Relaxed structures from a DFT study of interstitial H in amorphous In-Ti oxide (In:Ti = 5:1)

They can include metastable forms and reference structures, such as a clean host or a free molecule. Learned potentials proposed many of the starting structures, and made any amorphous part.

A periodic cell (HIn50O95Ti10, charge +1), relaxed in r2SCAN:
156
Lattice="12.5482 0 0 0 12.5482 0 0 0 12.5482" pbc="T T T"
O 1.58 1.288 0.043
Ti 9.47 0.963 0.058
O 7.338 1.374 0.22
In 2.695 12.055 0.205
In 1.861 8.495 0.255
In 8.333 8.906 0.267
O 11.383 1.397 0.351
O 11.019 4.908 0.404
Ti 0.416 5.366 0.388
O 9.001 6.877 0.373
Ti 5.317 9.439 0.546
O 1.896 6.391 0.607
O 11.754 7.505 0.594
O 11.771 10.903 0.567
O 3.959 8.132 0.833
O 6.998 10.549 0.756
In 5.883 12.485 0.771
O 9.412 2.897 0.952
O 4.071 0.965 1.081
In 7.174 5.819 1.097
O 4.367 10.851 1.09
O 6.581 8.029 1.325
O 5.031 5.693 1.49
O 9.298 0.185 1.716
In 11.274 3.131 1.942
O 3.26 3.446 1.912
In 10.302 6.285 1.936
In 11.403 9.33 1.867
In 12.135 12.484 1.9
O 9.253 9.463 2.11
O 1.672 12.101 2.123
In 7.889 2.075 2.152
O 0.288 4.567 2.167
O 1.069 8.986 2.153
O 7.028 3.977 2.474
O 6.724 0.301 2.721
In 8.167 11.185 2.695
In 4.054 7.257 2.784
In 5.01 3.967 2.861
O 8.3 6.274 2.891
In 3.243 1.111 2.971
O 11.475 1.437 3.222
O 2.302 6.336 3.337
O 11.21 7.674 3.26
In 2.158 10.454 3.282
O 10.317 4.521 3.405
In 7.227 8.028 3.418
In 1.968 4.273 3.475
O 3.755 9.167 3.549
O 11.806 10.891 3.498
O 1.703 2.193 3.737
In 0.771 7.566 3.784
O 6.743 10.011 3.773
O 4.967 2.084 4.06
O 3.564 11.903 4.146
O 8.362 2.308 4.268
In 8.295 4.626 4.272
O 5.476 6.99 4.306
O 3.993 4.586 4.599
In 6.692 0.928 4.743
In 10.071 1.03 4.747
In 5.008 10.395 4.711
O 8.568 12.033 4.703
O 1.102 9.375 4.94
O 8.394 8.053 5.1
In 11.427 4.584 5.233
In 10.412 7.595 5.207
Ti 12.301 10.857 5.283
O 1.019 12.209 5.302
O 12.361 6.535 5.357
In 0.71 1.859 5.494
O 0.971 4.107 5.469
O 11.157 2.542 5.795
O 6.962 5.116 5.777
Ti 4.587 6.182 5.896
In 4.389 2.955 5.957
O 9.806 5.727 6.02
O 10.867 9.439 6.035
O 5.545 12.256 6.034
O 2.883 6.874 6.139
O 10.932 12.044 6.05
In 3.064 12.117 6.224
O 3.796 10.156 6.403
In 9.106 10.761 6.414
O 2.779 1.722 6.457
O 6.327 2.166 6.658
In 7.372 7.378 6.752
In 2.199 8.876 6.774
In 1.202 5.703 6.899
O 5.35 7.272 7.088
O 4.58 4.634 7.2
O 0.443 10.511 7.313
In 7.195 3.987 7.536
O 8.192 9.199 7.472
O 7.966 12.265 7.485
O 0.386 1.553 7.607
Ti 6.371 0.472 7.676
O 0.67 7.621 7.715
H 5.074 9.794 7.854
In 11.049 2.733 8.045
O 9.203 3.699 7.964
O 11.976 4.725 7.965
In 11.666 9.04 8.093
In 11.894 12.189 8.08
O 2.315 12.223 8.219
In 9.967 5.653 8.255
Ti 2.224 1.482 8.407
O 7.773 6.122 8.385
O 10.352 0.898 8.547
O 5.588 9.497 8.634
O 4.001 2.117 8.752
O 2.164 5.398 8.832
O 5.182 12.008 8.757
O 2.726 9.07 8.852
O 10.403 10.62 8.856
O 10.379 7.613 8.962
In 4.239 4.423 9.294
O 6.82 1.294 9.362
In 8.809 9.107 9.433
O 6.392 4.103 9.458
In 8.744 0.266 9.593
In 1.29 7.459 9.717
In 4.447 8.113 9.666
O 1.565 2.43 9.818
In 1.826 10.795 9.806
In 0.648 4.364 9.915
O 7.747 10.882 10.03
Ti 4.607 0.837 10.142
O 0.139 9.288 10.076
Ti 5.982 10.809 10.06
Ti 7.248 6.01 10.238
O 0.091 12.155 10.157
O 11.507 3.081 10.257
O 5.272 6.327 10.288
O 9.439 5.526 10.386
O 3.067 0.05 10.609
O 7.592 7.731 10.637
O 12.542 6.183 10.859
O 8.929 2.113 10.951
O 2.876 7.561 11.03
In 6.888 2.748 11.067
In 11.296 10.7 11.069
In 0.117 1.513 11.172
O 3.521 4.389 11.248
O 5.303 9.425 11.241
In 10.618 7.089 11.327
O 5.601 12.127 11.258
O 4.89 2.154 11.368
O 9.859 9.127 11.36
O 9.768 12.209 11.382
In 9.918 3.853 11.495
O 7.238 4.811 11.812
O 2.039 10.316 11.858
O 0.989 3.93 12.076
In 3.885 6.126 12.253
In 3.037 2.765 12.47

A periodic cell (HIn50O95Ti10, charge +1), relaxed in HSE06:
156
Lattice="12.5482 0 0 0 12.5482 0 0 0 12.5482" pbc="T T T"
O 1.627 1.306 0.008
Ti 9.476 0.962 0.063
O 7.345 1.377 0.209
In 2.716 12.063 0.219
O 11.403 1.375 0.344
In 1.894 8.523 0.289
In 8.366 8.919 0.337
O 11.008 4.908 0.392
Ti 0.394 5.366 0.381
O 8.963 6.879 0.372
O 1.849 6.425 0.616
O 11.683 7.487 0.633
Ti 5.342 9.44 0.563
O 11.766 10.882 0.576
O 3.964 8.143 0.849
O 7.01 10.539 0.768
In 5.901 12.489 0.757
O 9.429 2.871 0.939
O 4.088 0.952 1.111
In 7.143 5.832 1.074
O 4.4 10.849 1.075
O 6.586 8.045 1.35
O 5.011 5.713 1.488
O 9.283 0.165 1.679
In 11.268 3.119 1.931
O 3.287 3.461 1.907
In 10.275 6.289 1.936
In 11.413 9.319 1.886
In 12.143 12.462 1.893
In 7.881 2.075 2.127
O 0.29 4.532 2.134
O 9.289 9.501 2.127
O 1.678 12.088 2.12
O 1.068 8.979 2.176
O 7.013 3.967 2.425
O 6.732 0.293 2.715
In 8.155 11.176 2.714
In 4.004 7.283 2.796
In 5.017 4 2.883
O 8.27 6.27 2.88
In 3.268 1.12 2.993
O 11.472 1.421 3.188
O 2.261 6.351 3.34
O 11.186 7.664 3.287
In 2.154 10.456 3.3
O 10.31 4.524 3.381
In 1.965 4.276 3.455
In 7.153 7.974 3.479
O 11.828 10.881 3.517
O 3.774 9.204 3.561
O 1.733 2.202 3.751
In 0.74 7.577 3.823
O 6.745 9.977 3.805
O 4.989 2.094 4.061
O 8.381 2.283 4.222
In 8.282 4.609 4.239
O 3.54 11.927 4.183
O 5.428 6.907 4.259
O 3.946 4.562 4.59
In 6.713 0.947 4.729
In 10.093 1.032 4.72
In 5.013 10.453 4.727
O 8.603 12.037 4.684
O 1.114 9.385 4.96
In 11.415 4.592 5.207
In 10.368 7.589 5.222
O 8.334 7.96 5.153
Ti 12.289 10.851 5.295
O 0.977 12.227 5.301
O 12.335 6.55 5.387
In 0.721 1.891 5.494
O 0.945 4.131 5.452
O 6.855 4.848 5.67
O 11.166 2.545 5.768
In 4.416 2.951 5.949
Ti 4.563 6.139 5.882
O 9.801 5.696 5.997
O 10.85 9.438 6.03
O 5.666 12.204 6.005
O 2.876 6.86 6.145
O 10.936 12.052 6.054
In 2.94 12.093 6.234
O 3.767 10.189 6.405
In 9.131 10.827 6.407
O 2.802 1.714 6.464
O 6.309 2.119 6.68
In 2.232 8.855 6.791
In 1.181 5.71 6.909
In 7.344 7.554 6.887
O 5.356 7.271 6.978
O 4.503 4.635 7.19
O 0.425 10.531 7.296
In 7.231 3.96 7.5
O 8.211 9.319 7.499
O 8.017 12.312 7.497
O 0.394 1.566 7.587
Ti 6.395 0.441 7.659
O 0.695 7.641 7.732
H 5.062 9.789 7.9
In 11.063 2.733 8.026
O 9.223 3.693 7.965
O 11.969 4.726 7.977
In 11.683 9.049 8.093
In 11.917 12.2 8.097
In 9.958 5.654 8.236
O 7.767 6.098 8.309
O 2.29 12.251 8.251
Ti 2.233 1.505 8.398
O 10.387 0.906 8.569
O 5.59 9.46 8.649
O 3.992 2.093 8.785
O 2.136 5.409 8.849
O 5.22 11.986 8.756
O 10.363 7.627 8.902
O 2.731 9.087 8.881
O 10.453 10.616 8.903
In 4.249 4.462 9.288
O 6.822 1.281 9.355
O 6.399 4.096 9.41
In 8.855 9.14 9.452
In 8.754 0.31 9.598
In 1.28 7.468 9.74
In 4.428 8.148 9.748
O 1.552 2.434 9.791
In 1.832 10.803 9.841
In 0.631 4.374 9.915
O 7.762 10.894 10.016
Ti 4.629 0.815 10.136
O 0.152 9.296 10.083
Ti 6.016 10.805 10.062
Ti 7.219 6.005 10.186
O 5.271 6.331 10.181
O 0.104 12.154 10.176
O 11.525 3.073 10.265
O 9.446 5.524 10.37
O 7.597 7.7 10.52
O 3.126 -0.001 10.632
O 12.516 6.203 10.863
O 8.918 2.136 10.95
In 6.884 2.761 11.041
O 2.869 7.547 11.055
In 11.295 10.705 11.078
In 0.138 1.511 11.172
O 5.643 12.113 11.249
O 3.587 4.381 11.261
In 10.587 7.073 11.347
O 5.344 9.428 11.264
O 4.911 2.117 11.369
O 9.851 9.113 11.381
O 9.773 12.23 11.373
In 9.939 3.848 11.466
O 7.192 4.847 11.775
O 2.042 10.323 11.887
O 1.014 3.982 12.058
In 3.815 6.101 12.303
In 3.089 2.757 12.477

A periodic cell (HIn50O95Ti10, charge +1), relaxed in r2SCAN:
156
Lattice="12.5482 0 0 0 12.5482 0 0 0 12.5482" pbc="T T T"
O 1.586 1.298 0.044
Ti 9.484 0.959 0.07
O 7.342 1.373 0.238
In 2.691 12.057 0.222
In 1.882 8.506 0.267
In 8.333 8.912 0.263
O 11.395 1.398 0.368
O 11.023 4.907 0.417
Ti 0.421 5.381 0.396
O 9.016 6.888 0.389
O 1.904 6.402 0.596
O 11.762 7.507 0.601
Ti 5.309 9.45 0.554
O 11.764 10.907 0.605
O 3.966 8.126 0.842
O 6.991 10.545 0.761
In 5.881 12.485 0.807
O 9.423 2.889 0.969
O 4.072 0.973 1.092
In 7.179 5.828 1.101
O 4.348 10.853 1.108
O 6.585 8.026 1.328
O 5.037 5.689 1.49
O 9.306 0.172 1.723
O 3.26 3.449 1.924
In 10.308 6.282 1.946
In 11.406 9.327 1.889
In 12.133 12.49 1.93
In 11.286 3.136 1.955
O 9.245 9.455 2.121
O 1.666 12.105 2.135
In 7.895 2.068 2.164
O 0.295 4.583 2.174
O 1.076 8.995 2.16
O 7.032 3.972 2.478
O 6.738 0.296 2.744
In 8.182 11.184 2.735
In 4.081 7.25 2.792
In 5.013 3.968 2.865
O 8.302 6.267 2.898
In 3.241 1.122 2.977
O 11.47 1.447 3.245
O 2.32 6.338 3.34
O 11.225 7.667 3.263
In 2.178 10.458 3.294
O 10.327 4.526 3.424
In 7.248 8.043 3.411
In 1.972 4.281 3.487
O 3.768 9.159 3.541
O 11.778 10.899 3.502
O 1.694 2.202 3.735
In 0.789 7.567 3.784
O 6.737 10.015 3.782
O 4.977 2.091 4.069
O 3.586 11.917 4.125
O 8.361 2.309 4.279
In 8.298 4.601 4.256
O 5.497 6.99 4.33
O 4.007 4.597 4.609
In 5.005 10.381 4.735
In 6.692 0.917 4.767
In 10.064 1.029 4.768
O 8.561 12.034 4.752
O 1.077 9.377 4.932
O 8.417 8.047 5.094
In 10.433 7.599 5.206
In 11.426 4.594 5.259
Ti 12.296 10.865 5.276
O 1.018 12.217 5.285
O 12.374 6.541 5.364
In 0.697 1.864 5.49
O 0.972 4.113 5.48
O 11.149 2.553 5.808
O 7.014 5.1 5.806
Ti 4.572 6.197 5.915
In 4.397 2.961 5.961
O 10.851 9.443 6.035
O 9.816 5.755 6.06
O 10.949 12.057 6.05
O 5.514 12.27 6.061
O 2.88 6.891 6.156
In 3.058 12.14 6.208
O 3.702 10.182 6.326
O 2.773 1.741 6.452
In 9.131 10.76 6.522
O 6.327 2.164 6.673
In 7.412 7.219 6.676
In 2.178 8.9 6.783
In 1.206 5.708 6.913
O 5.379 7.261 7.104
O 4.578 4.639 7.207
O 0.441 10.516 7.313
O 8.015 9.171 7.475
O 7.927 12.252 7.516
O 0.382 1.554 7.605
In 7.211 3.945 7.572
Ti 6.336 0.459 7.702
O 0.674 7.628 7.732
O 9.218 3.694 7.989
O 11.984 4.726 7.977
H 6.521 9.352 8.049
In 11.062 2.73 8.058
In 11.661 9.042 8.086
In 11.891 12.192 8.073
O 2.313 12.242 8.223
In 9.981 5.649 8.282
Ti 2.23 1.495 8.397
O 7.782 6.106 8.415
O 10.342 0.895 8.54
O 10.293 10.609 8.671
O 4.014 2.097 8.753
O 2.17 5.401 8.839
O 5.846 9.42 8.78
O 5.186 11.981 8.807
O 10.354 7.63 8.945
O 2.753 9.094 8.851
In 4.243 4.419 9.301
O 6.813 1.302 9.379
In 8.784 9.092 9.43
O 6.389 4.096 9.478
In 8.741 0.281 9.607
In 4.48 8.126 9.596
In 1.304 7.477 9.73
O 1.57 2.431 9.817
In 1.843 10.811 9.809
In 0.656 4.371 9.928
O 0.118 9.316 10.053
Ti 6.013 10.818 10.11
O 7.782 10.9 10.075
Ti 4.604 0.827 10.171
O 0.07 12.148 10.152
O 11.514 3.079 10.268
Ti 7.246 6.014 10.254
O 5.286 6.342 10.285
O 9.466 5.529 10.403
O 3.066 0.028 10.632
O 7.621 7.724 10.694
O 12.545 6.2 10.856
O 8.931 2.111 10.968
O 2.902 7.59 11.015
In 6.884 2.742 11.089
In 11.331 10.7 11.126
In 0.122 1.512 11.177
O 3.522 4.408 11.252
In 10.621 7.097 11.342
O 9.876 9.145 11.348
O 5.235 9.459 11.26
O 5.611 12.157 11.302
O 4.875 2.169 11.375
O 9.81 12.218 11.379
In 9.923 3.85 11.508
O 7.253 4.811 11.822
O 1.978 10.331 11.871
O 0.992 3.943 12.083
In 3.902 6.153 12.239
In 3.037 2.781 12.479

A periodic cell (HIn50O95Ti10, charge +1), relaxed in HSE06:
156
Lattice="12.5482 0 0 0 12.5482 0 0 0 12.5482" pbc="T T T"
O 1.617 1.305 0.011
Ti 9.492 0.96 0.075
O 7.339 1.375 0.225
In 2.698 12.059 0.235
In 1.9 8.525 0.293
In 8.354 8.934 0.3
O 11.4 1.377 0.362
O 11.016 4.909 0.441
Ti 0.404 5.374 0.396
O 8.99 6.908 0.377
O 1.863 6.426 0.613
O 11.705 7.519 0.613
Ti 5.322 9.456 0.555
O 11.759 10.904 0.616
O 3.967 8.133 0.839
O 6.987 10.535 0.761
In 5.889 12.486 0.785
O 9.435 2.871 0.984
O 4.079 0.958 1.115
In 7.145 5.851 1.061
O 4.368 10.849 1.087
O 6.584 8.04 1.331
O 5.016 5.696 1.467
O 9.279 0.158 1.691
O 3.261 3.453 1.918
In 10.277 6.31 1.937
In 11.413 9.329 1.901
In 12.137 12.484 1.932
In 11.265 3.145 1.987
In 7.879 2.047 2.141
O 9.271 9.496 2.118
O 1.665 12.1 2.135
O 0.296 4.549 2.159
O 1.077 8.993 2.175
O 7 3.942 2.446
O 6.733 0.281 2.734
O 8.264 6.244 2.849
In 4.043 7.269 2.782
In 8.169 11.176 2.757
In 4.997 3.99 2.862
In 3.256 1.127 2.993
O 11.452 1.437 3.228
O 11.226 7.662 3.266
In 2.166 10.464 3.312
O 2.304 6.341 3.352
In 7.184 8.003 3.43
In 1.959 4.281 3.484
O 10.316 4.553 3.457
O 3.768 9.181 3.544
O 11.804 10.898 3.52
O 1.722 2.209 3.765
In 0.786 7.579 3.802
O 6.723 9.989 3.797
O 4.986 2.098 4.071
O 3.564 11.929 4.148
O 8.363 2.286 4.241
In 8.263 4.56 4.17
O 5.468 6.913 4.255
O 3.994 4.58 4.604
In 6.696 0.92 4.75
In 4.996 10.411 4.741
O 8.576 12.032 4.747
In 10.07 1.026 4.766
O 1.084 9.389 4.947
O 8.426 7.983 5.044
In 10.448 7.62 5.207
In 11.401 4.621 5.299
Ti 12.29 10.869 5.29
O 0.993 12.232 5.3
O 12.389 6.553 5.369
In 0.698 1.891 5.5
O 0.947 4.132 5.48
O 11.149 2.562 5.798
O 7.101 5.043 5.788
Ti 4.558 6.191 5.899
In 4.407 2.96 5.957
O 10.859 9.452 6.036
O 10.947 12.059 6.05
O 5.561 12.264 6.045
O 9.883 5.838 6.163
O 2.888 6.906 6.188
In 2.991 12.136 6.216
O 3.679 10.206 6.323
O 2.787 1.742 6.464
In 9.141 10.766 6.546
O 6.331 2.161 6.675
In 7.494 7.167 6.661
In 2.187 8.904 6.807
In 1.206 5.721 6.922
O 5.456 7.259 6.955
O 4.556 4.651 7.186
O 0.43 10.526 7.312
O 8.05 9.141 7.457
O 7.941 12.267 7.507
O 0.382 1.552 7.595
In 7.263 3.918 7.566
Ti 6.356 0.454 7.682
O 0.682 7.643 7.753
O 9.257 3.696 7.998
O 12.005 4.716 8.003
H 6.451 9.292 8.04
In 11.081 2.724 8.062
In 11.663 9.051 8.096
In 11.89 12.194 8.078
O 2.303 12.263 8.249
In 10.01 5.65 8.326
Ti 2.234 1.507 8.393
O 7.799 6.071 8.405
O 10.357 0.899 8.556
O 10.294 10.605 8.647
O 4.004 2.072 8.779
O 2.162 5.403 8.848
O 5.822 9.391 8.789
O 5.222 11.982 8.8
O 2.741 9.11 8.885
O 10.375 7.638 8.984
In 4.254 4.463 9.287
O 6.838 1.304 9.359
O 6.384 4.085 9.446
In 8.784 9.082 9.415
In 8.745 0.304 9.611
In 4.447 8.167 9.692
O 1.555 2.424 9.799
In 1.276 7.489 9.752
In 1.831 10.822 9.836
In 0.659 4.373 9.932
O 7.787 10.899 10.032
O 0.109 9.333 10.063
Ti 6.037 10.822 10.089
Ti 4.614 0.809 10.168
Ti 7.215 6.013 10.223
O 5.268 6.346 10.21
O 0.059 12.143 10.164
O 11.533 3.073 10.286
O 9.482 5.52 10.425
O 7.61 7.694 10.635
O 3.113 12.531 10.654
O 12.533 6.205 10.869
O 8.929 2.133 10.987
O 2.875 7.575 11.039
In 6.882 2.75 11.07
In 11.313 10.707 11.144
In 0.129 1.503 11.179
O 3.563 4.39 11.254
In 10.599 7.112 11.343
O 9.848 9.16 11.345
O 5.258 9.475 11.267
O 5.655 12.147 11.278
O 4.892 2.133 11.376
O 9.799 12.231 11.373
In 9.954 3.845 11.511
O 7.205 4.835 11.794
O 1.975 10.334 11.892
O 1.01 3.98 12.077
In 3.834 6.124 12.268
In 3.071 2.768 12.48

A periodic cell (HIn50O95Ti10, charge +1), relaxed in r2SCAN:
156
Lattice="12.5482 0 0 0 12.5482 0 0 0 12.5482" pbc="T T T"
Ti 9.47 0.972 0.041
O 1.593 1.289 0.019
O 7.34 1.361 0.182
In 1.884 8.533 0.21
In 2.719 12.083 0.162
O 11.395 1.416 0.341
In 8.302 8.871 0.276
O 11.028 4.893 0.383
Ti 0.424 5.423 0.406
O 8.995 6.848 0.403
O 11.829 10.901 0.54
O 11.749 7.456 0.634
Ti 5.304 9.458 0.56
O 1.926 6.421 0.666
In 5.878 12.479 0.715
O 3.947 8.137 0.815
O 6.987 10.551 0.758
O 9.394 2.902 0.902
O 4.073 0.979 1.056
In 7.146 5.841 1.132
O 4.338 10.857 1.13
O 6.565 8.027 1.373
O 4.983 5.674 1.472
O 9.304 0.197 1.693
In 11.366 9.343 1.83
In 11.282 3.139 1.872
O 3.225 3.439 1.911
In 10.289 6.256 1.945
In 12.151 12.479 1.891
In 7.879 2.097 2.117
O 1.06 8.972 2.112
O 9.243 9.488 2.083
O 1.689 12.082 2.091
O 0.281 4.625 2.19
O 7.009 3.997 2.455
O 6.719 0.322 2.683
In 4.004 7.237 2.727
In 8.154 11.2 2.659
In 3.221 1.099 2.947
In 4.989 3.943 2.853
O 8.296 6.306 2.952
O 11.492 1.468 3.171
In 2.213 10.412 3.224
O 10.3 4.491 3.327
O 11.076 7.712 3.281
In 1.945 4.261 3.477
O 2.259 6.394 3.527
In 7.187 8.018 3.512
O 3.83 9.144 3.526
O 11.766 10.886 3.451
O 1.739 2.192 3.815
In 0.603 7.591 3.753
O 6.789 10.022 3.818
O 4.962 2.074 4.047
O 3.546 11.909 4.127
O 8.372 2.352 4.238
O 5.48 6.825 4.172
In 8.284 4.638 4.288
O 3.942 4.538 4.608
O 8.588 12.103 4.646
In 6.721 0.959 4.711
In 10.107 1.077 4.695
In 5.022 10.453 4.701
O 1.099 9.371 4.877
H 2.619 6.62 5.042
In 11.396 4.575 5.151
In 10.187 7.582 5.221
Ti 12.281 10.842 5.242
O 0.944 12.235 5.245
O 8.132 7.938 5.348
O 12.229 6.549 5.364
O 0.935 4.13 5.463
In 0.745 1.889 5.593
O 6.7 4.894 5.66
O 11.168 2.553 5.8
Ti 4.998 5.898 5.773
O 9.676 5.599 5.88
In 4.343 2.85 5.968
O 2.823 6.755 6.019
O 10.807 9.432 5.953
O 10.942 12.085 6.029
O 5.653 12.199 5.973
In 2.907 12.056 6.187
O 3.715 10.157 6.291
In 9.156 10.902 6.348
O 2.778 1.625 6.53
O 6.31 2.115 6.653
In 2.228 8.82 6.71
In 1.092 5.686 6.92
O 5.204 7.184 6.987
O 4.636 4.513 7.22
In 7.072 7.953 7.199
O 0.373 10.489 7.213
In 7.105 3.966 7.541
O 8.004 12.329 7.492
Ti 6.353 0.404 7.625
O 8.409 9.433 7.556
O 0.409 1.593 7.694
O 0.677 7.642 7.673
O 9.126 3.724 7.941
In 11.014 2.763 8.044
O 11.885 4.771 7.972
In 11.634 9.044 8.038
O 2.174 12.127 8.146
In 11.95 12.222 8.073
In 9.84 5.695 8.195
O 7.669 6.235 8.368
O 10.363 0.908 8.534
Ti 2.298 1.393 8.605
O 4.026 2.115 8.741
O 5.204 11.897 8.705
O 2.126 5.411 8.815
O 2.769 9.043 8.788
O 6.007 9.199 8.781
O 10.35 7.632 8.927
O 10.507 10.648 8.954
In 4.22 4.395 9.286
O 6.734 1.267 9.374
O 6.389 4.131 9.478
In 8.881 9.215 9.544
In 8.734 0.317 9.586
In 4.458 8.142 9.649
In 1.293 7.466 9.679
In 1.849 10.777 9.746
O 1.589 2.492 9.881
In 0.621 4.389 9.933
Ti 6.003 10.678 9.943
O 0.19 9.295 10.041
Ti 4.731 0.821 10.136
O 7.751 10.961 10.086
O 0.129 12.183 10.158
O 11.496 3.1 10.255
Ti 7.236 6.059 10.262
O 5.278 6.355 10.323
O 3.004 0.247 10.354
O 9.415 5.541 10.355
O 7.664 7.753 10.731
O 8.91 2.134 10.904
O 12.547 6.219 10.87
O 2.856 7.575 11.014
In 6.887 2.786 11.071
In 11.345 10.728 11.051
In 0.11 1.525 11.159
O 3.517 4.403 11.228
O 5.44 12.02 11.241
In 10.605 7.07 11.341
O 5.26 9.418 11.281
O 4.906 2.153 11.373
O 9.921 9.127 11.434
O 9.801 12.242 11.367
In 9.897 3.871 11.472
O 7.23 4.842 11.829
O 2.129 10.357 11.786
O 0.997 3.98 12.105
In 3.895 6.148 12.216
In 3.031 2.78 12.44

A periodic cell (HIn50O95Ti10, charge +1), relaxed in HSE06:
156
Lattice="12.5482 0 0 0 12.5482 0 0 0 12.5482" pbc="T T T"
Ti 9.475 0.972 0.046
O 7.349 1.364 0.178
In 1.926 8.557 0.234
In 2.726 12.081 0.197
O 11.41 1.398 0.335
In 8.319 8.872 0.301
O 11.033 4.884 0.386
Ti 0.421 5.414 0.401
O 8.977 6.846 0.411
O 11.81 10.883 0.546
Ti 5.325 9.461 0.568
O 1.899 6.441 0.656
O 11.703 7.442 0.657
In 5.89 12.483 0.693
O 3.962 8.139 0.827
O 6.994 10.546 0.754
O 9.41 2.881 0.905
O 4.081 0.959 1.084
In 7.126 5.852 1.127
O 4.365 10.851 1.118
O 6.576 8.036 1.378
O 4.969 5.679 1.462
O 9.294 0.177 1.661
In 11.369 9.329 1.841
In 11.283 3.13 1.875
O 3.24 3.432 1.916
In 10.279 6.258 1.945
In 12.133 12.453 1.896
In 7.878 2.1 2.103
O 1.061 8.968 2.118
O 9.255 9.508 2.082
O 1.676 12.076 2.096
O 0.302 4.583 2.162
O 6.999 3.99 2.446
O 6.729 0.329 2.669
In 3.99 7.248 2.739
In 8.14 11.195 2.662
In 4.99 3.956 2.857
O 8.285 6.299 2.946
In 3.236 1.101 2.971
O 11.474 1.45 3.15
O 10.316 4.499 3.32
O 11.082 7.7 3.29
In 2.185 10.414 3.251
In 1.946 4.261 3.477
O 2.25 6.395 3.53
In 7.167 8.002 3.532
O 3.809 9.154 3.537
O 11.775 10.871 3.463
In 0.604 7.598 3.779
O 6.757 10.007 3.804
O 1.774 2.201 3.853
O 4.97 2.076 4.056
O 5.486 6.77 4.121
O 8.381 2.347 4.217
O 3.519 11.915 4.151
In 8.298 4.635 4.269
O 3.953 4.527 4.611
O 8.597 12.101 4.632
In 6.73 0.966 4.691
In 10.114 1.074 4.69
In 5.003 10.47 4.705
O 1.09 9.378 4.893
H 2.613 6.631 5.071
In 11.391 4.581 5.154
In 10.186 7.583 5.22
O 0.901 12.242 5.247
O 8.139 7.944 5.347
Ti 12.254 10.842 5.257
O 12.222 6.554 5.375
O 0.922 4.146 5.463
In 0.755 1.909 5.615
O 6.725 4.866 5.654
Ti 5.055 5.854 5.75
O 11.173 2.554 5.785
O 9.678 5.6 5.861
In 4.343 2.835 5.974
O 2.784 6.767 6.043
O 10.79 9.433 5.956
O 10.921 12.081 6.025
O 5.721 12.184 5.954
In 2.82 12.037 6.198
O 3.682 10.175 6.284
In 9.143 10.906 6.34
O 2.794 1.603 6.553
O 6.311 2.105 6.654
In 2.238 8.808 6.727
In 1.071 5.698 6.932
O 5.256 7.19 6.865
O 4.645 4.51 7.209
In 7.091 7.951 7.21
O 0.336 10.502 7.201
In 7.118 3.939 7.544
O 8.022 12.346 7.492
Ti 6.374 0.389 7.599
O 8.373 9.467 7.561
O 0.402 1.587 7.689
O 0.678 7.655 7.696
O 9.137 3.727 7.926
In 11.018 2.756 8.036
O 11.874 4.765 7.976
In 11.635 9.049 8.044
In 11.951 12.23 8.085
In 9.834 5.691 8.203
O 2.126 12.125 8.158
O 7.67 6.229 8.362
O 10.367 0.911 8.545
Ti 2.322 1.389 8.634
O 5.24 11.91 8.696
O 4.028 2.136 8.759
O 2.105 5.415 8.824
O 2.765 9.046 8.807
O 5.97 9.202 8.789
O 10.329 7.638 8.879
O 10.516 10.634 8.973
In 4.23 4.415 9.279
O 6.744 1.274 9.364
O 6.392 4.132 9.467
In 8.888 9.215 9.535
In 8.73 0.338 9.591
In 1.281 7.475 9.699
In 4.445 8.174 9.71
In 1.834 10.78 9.757
O 1.571 2.492 9.853
In 0.612 4.393 9.931
Ti 6.015 10.68 9.935
O 0.193 9.306 10.048
Ti 4.762 0.833 10.121
O 7.748 10.958 10.067
O 0.118 12.181 10.175
O 3.035 0.278 10.296
O 11.511 3.092 10.259
Ti 7.216 6.065 10.251
O 5.266 6.361 10.284
O 9.427 5.537 10.364
O 7.662 7.733 10.696
O 8.906 2.155 10.913
O 12.527 6.228 10.87
O 2.847 7.578 11.031
In 6.894 2.805 11.069
In 11.327 10.73 11.057
In 0.124 1.52 11.16
O 3.559 4.391 11.234
O 5.44 12.021 11.222
O 5.287 9.43 11.299
O 4.933 2.133 11.382
In 10.586 7.059 11.364
O 9.907 9.111 11.428
O 9.789 12.257 11.362
In 9.927 3.865 11.462
O 7.198 4.869 11.819
O 2.147 10.375 11.792
O 1.016 4.011 12.086
In 3.861 6.135 12.229
In 3.072 2.774 12.446
O 1.641 1.293 12.522
